First-principles data

HSE06 on r²SCAN geometries gives a Ga atom (bonded to 4 O; to 5 O without the defect; 2.20 Å from the defect) at an O vacancy holding one H (charge -1; as H on metal; the missing O was bonded to 3 Ga and 1 Zn; nearest metals Ga at 2.0 Å, Ga at 2.2 Å, Ga at 2.4 Å, Zn at 2.4 Å and Ga at 3.0 Å) in amorphous 1:3:2 indium-gallium-zinc oxide (remark: such values missed their lab check; a learned potential made the glass; it may ionize in a larger cell; metals trap two of the electrons, and in HSE06 such forms are almost never as stable as charge +1; includes a lasting rearrangement of the glass) a NQCC C_Q for Ga-71 of 15.8 MHz.
HSE06 on r²SCAN geometries gives a Ga atom (bonded to 4 O at 1.80 to 1.87 Å) in a-GaZnO (Ga:Zn = 1:1) (pristine structure from quench run 1) (remark: such values missed their lab check; a learned potential made the glass) a NQCC C_Q for Ga-71 of 17.2 MHz.
r²SCAN gives a Ga atom (neighbours O at 1.81, 1.83 and 1.86 Å; H at 1.63 Å; nearest metal Zn at 2.69 Å; 1.63 Å from the defect) at an O vacancy holding one H (charge +1; as H on metal; the missing O was bonded to 1 In, 1 Ga and 1 Zn; nearest metals Zn at 2.0 Å, Ga at 2.0 Å, In at 2.5 Å, Ga at 2.7 Å and Ga at 3.1 Å) in amorphous InGaZnO4 (remark: such values missed their lab check; a learned potential made the glass) a NQCC C_Q for Ga-71 of -13.2 MHz and an electric field gradient asymmetry parameter of 0.20.
HSE06 on r²SCAN geometries predicts that a Ga atom (with a share of the trapped electrons; neighbours O at 1.88, 1.89 and 1.92 Å; nearest metal Ga at 2.41 Å; 4.38 Å from the defect) at interstitial H (charge -1; as a hydroxyl; nearest metals Ga at 2.5 Å, Ga at 2.5 Å, Zn at 2.9 Å, Ga at 3.0 Å and Ga at 3.2 Å) in a-GaZnO (Ga:Zn = 2:1) (remark: such values missed their lab check; a learned potential made the glass; metals trap two of the electrons, and in HSE06 such forms are almost never as stable as charge +1; includes a lasting rearrangement of the glass) has a NQCC C_Q for Ga-71 of -22.2 MHz and an electric field gradient asymmetry parameter of 0.28.
r²SCAN gives a Ga atom (bonded to 4 O; to 5 O without the defect; 2.41 Å from the defect) at an O vacancy holding one H (charge +1; as H on metal; the missing O was bonded to 2 Ga and 2 Zn; nearest metals Ga at 1.9 Å, Zn at 2.0 Å, Zn at 2.3 Å, Ga at 2.4 Å and Ga at 3.2 Å) in a-GaZnO (Ga:Zn = 5:1) (remark: such values missed their lab check; a learned potential made the glass) a NQCC C_Q for Ga-71 of 27.0 MHz and an electric field gradient asymmetry parameter of 0.39.
r²SCAN with semicore states gives a Ga atom (bonded to 4 O at 1.82 to 1.95 Å) in amorphous In-Ga-Zn oxide (In:Ga:Zn = 1:4:1) (defect-free, quenched sample 1) (remark: such values missed their lab check; a learned potential made the glass) a NQCC C_Q for Ga-71 of 15.9 MHz.
HSE06 on r²SCAN geometries predicts that a Ga atom (bonded to 4 O; 2.96 Å from the defect) at an O vacancy (charge +2; the missing O was bonded to 2 Ga and 2 Zn; nearest metals Ga at 2.1 Å, Zn at 2.4 Å, Zn at 2.8 Å, Ga at 3.0 Å and Zn at 3.4 Å) in a-GaZnO (Ga:Zn = 1:2) (remark: such values missed their lab check; a learned potential made the glass; includes a lasting rearrangement of the glass; the sign means little, as η is near 1) has a NQCC C_Q for Ga-71 of -33.5 MHz.
r²SCAN with semicore states predicts that a Ga atom (bonded to 4 O at 1.81 to 1.91 Å) in amorphous In-Ga-Zn oxide (In:Ga:Zn = 4:2:3) (defect-free, quenched sample 4) (remark: such values missed their lab check; a learned potential made the glass) has a NQCC C_Q for Ga-71 of 19.8 MHz.
HSE06 on r²SCAN geometries gives a Ga atom (bonded to 4 O at 1.82 to 1.87 Å) (the higher in coupling of 2 such) in amorphous In-Ga-Zn oxide (In:Ga:Zn = 1:2:1) (defect-free, quenched sample 4) (remark: such values missed their lab check; a learned potential made the glass) a NQCC C_Q for Ga-71 of 12.1 MHz.
r²SCAN gives a Ga atom (bonded to 4 O; 3.64 Å from the defect) at an O vacancy holding two H (charge 0; as two H on metals; the missing O was bonded to 4 Zn; nearest metals Zn at 1.9 Å, Zn at 2.0 Å, Zn at 2.1 Å, Zn at 2.1 Å and Zn at 3.7 Å) in amorphous 1:1:4 indium-gallium-zinc oxide (remark: such values missed their lab check; a learned potential made the glass; includes a lasting rearrangement of the glass) a NQCC C_Q for Ga-71 of 22.0 MHz and an electric field gradient asymmetry parameter of 0.34.
r²SCAN predicts that a Ga atom (bonded to 5 O; 3.97 Å from the defect) at an O vacancy holding two H (charge 0; as two H on metals; the missing O was bonded to 4 Ga; nearest metals Ga at 1.6 Å, Ga at 2.1 Å, Ga at 2.3 Å, Ga at 2.3 Å and Ga at 3.2 Å) in amorphous In-Ga oxide (In:Ga = 1:2) (remark: such values missed their lab check; a learned potential made the glass) has a NQCC C_Q for Ga-71 of -18.4 MHz and an electric field gradient asymmetry parameter of 0.67.
HSE06 on r²SCAN geometries predicts that a Ga atom (with a share of the trapped electrons; neighbours O at 1.90, 1.93, 2.08 and 2.19 Å; nearest metal Ga at 2.42 Å; 1.79 Å from the defect) at an O vacancy (charge 0; the missing O was bonded to 3 Ga; nearest metals Ga at 1.3 Å, Ga at 1.8 Å, Ga at 1.9 Å, Ga at 3.2 Å and Ga at 3.4 Å) in Ga2O3 in the amorphous phase (remark: such values missed their lab check; a learned potential made the glass; includes a lasting rearrangement of the glass; the sign means little, as η is near 1) has a NQCC C_Q for Ga-71 of -16.1 MHz and an electric field gradient asymmetry parameter of 0.93.
r²SCAN gives a Ga atom (bonded to 5 O; to 4 O without the defect; 3.59 Å from the defect) at an O vacancy holding one H (charge -1; as H on metal; the missing O was bonded to 2 In and 2 Zn; nearest metals Zn at 1.5 Å, Zn at 2.1 Å, In at 2.5 Å, In at 2.5 Å and In at 2.9 Å) in amorphous 2:1:1 indium-gallium-zinc oxide (remark: such values missed their lab check; a learned potential made the glass; it may ionize in a larger cell; metals trap two of the electrons, and in HSE06 such forms are almost never as stable as charge +1; includes a lasting rearrangement of the glass) a NQCC C_Q for Ga-71 of 20.3 MHz and an electric field gradient asymmetry parameter of 0.60.
r²SCAN predicts that a Ga atom (bonded to 5 O; to 4 O without the defect; 3.25 Å from the defect) at an O vacancy holding one H (charge -1; as H on metal; the missing O was bonded to 2 In and 2 Zn; nearest metals In at 1.3 Å, In at 1.7 Å, In at 2.8 Å, Zn at 3.8 Å and Ga at 3.8 Å) in amorphous In-Ga-Zn oxide (In:Ga:Zn = 3:1:2) (remark: such values missed their lab check; a learned potential made the glass; metals trap two of the electrons, and in HSE06 such forms are almost never as stable as charge +1) has a NQCC C_Q for Ga-71 of -15.5 MHz and an electric field gradient asymmetry parameter of 0.24.
r²SCAN gives a Ga atom (bonded to 4 O; 3.62 Å from the defect) at interstitial H (charge +1; as a hydroxyl; nearest metals In at 2.3 Å, In at 2.6 Å, Zn at 2.6 Å, In at 2.6 Å and In at 2.8 Å) in amorphous In-Ga-Zn oxide (In:Ga:Zn = 4:1:1) (remark: such values missed their lab check; a learned potential made the glass) a NQCC C_Q for Ga-71 of 12.3 MHz and an electric field gradient asymmetry parameter of 0.38.
LAK on r²SCAN geometries gives a Ga atom (bonded to 4 O; 3.07 Å from the defect) at interstitial H (charge +1; as a hydroxyl; nearest metals Ga at 2.4 Å, Ga at 2.5 Å, In at 2.5 Å, In at 2.6 Å and Ga at 3.1 Å) in amorphous In-Ga oxide (In:Ga = 1:1) (remark: such values missed their lab check; a learned potential made the glass) a NQCC C_Q for Ga-71 of 25.1 MHz.
r²SCAN predicts that a Ga atom (bonded to 4 O; 2.60 Å from the defect) at interstitial H (charge -1; as H on metal; nearest metals In at 1.7 Å, Ga at 2.5 Å, Ga at 2.6 Å, Zn at 3.2 Å and Ga at 3.3 Å) in amorphous In-Ga-Zn oxide (In:Ga:Zn = 2:2:1) (remark: such values missed their lab check; a learned potential made the glass; usually not the lowest form at this charge; includes a lasting rearrangement of the glass) has a NQCC C_Q for Ga-71 of 17.3 MHz and an electric field gradient asymmetry parameter of 0.65.
LAK on r²SCAN geometries gives a Ga atom (bonded to 4 O at 1.82 to 1.89 Å) in amorphous 5:1:3 indium-gallium-zinc oxide (pristine structure from quench run 3) (remark: such values missed their lab check; a learned potential made the glass) a NQCC C_Q for Ga-71 of 14.0 MHz.
HSE06 on r²SCAN geometries predicts that a Ga atom (bonded to 5 O at 1.86 to 2.33 Å) in amorphous 2:1:3 indium-gallium-zinc oxide (pristine structure from quench run 1) (remark: such values missed their lab check; a learned potential made the glass) has a NQCC C_Q for Ga-71 of -17.1 MHz.
HSE06 on r²SCAN geometries predicts that a Ga atom (bonded to 4 O; 3.41 Å from the defect) at an O vacancy (charge 0; the missing O was bonded to 3 Ga; nearest metals Ga at 1.5 Å, Ga at 1.6 Å, Ga at 2.3 Å, In at 3.1 Å and Ga at 3.4 Å) in a-InGaO (In:Ga = 1:5) (remark: such values missed their lab check; a learned potential made the glass) has a NQCC C_Q for Ga-71 of 13.5 MHz.
HSE06 on r²SCAN geometries predicts that a Ga atom (bonded to 4 O; 2.93 Å from the defect) at interstitial H (charge -1; as a hydroxyl; nearest metals Zn at 2.5 Å, In at 2.7 Å, Ga at 2.7 Å, Ga at 2.9 Å and Ga at 3.0 Å) in amorphous In-Ga-Zn oxide (In:Ga:Zn = 2:1:2) (remark: such values missed their lab check; a learned potential made the glass; it may ionize in a larger cell; metals trap two of the electrons, and in HSE06 such forms are almost never as stable as charge +1; includes a lasting rearrangement of the glass) has a NQCC C_Q for Ga-71 of 27.5 MHz.
r²SCAN gives a Ga atom (neighbours O at 1.80, 1.80, 1.85 and 1.91 Å; nearest metal Zn at 2.98 Å; 2.42 Å from the defect) at interstitial H (charge +1; as a hydroxyl; nearest metals Ga at 2.4 Å, Zn at 2.5 Å, Ga at 3.2 Å, In at 3.3 Å and In at 3.6 Å) in amorphous 1:1:2 indium-gallium-zinc oxide (remark: such values missed their lab check; a learned potential made the glass; the sign means little, as η is near 1) a NQCC C_Q for Ga-71 of 15.8 MHz and an electric field gradient asymmetry parameter of 0.99.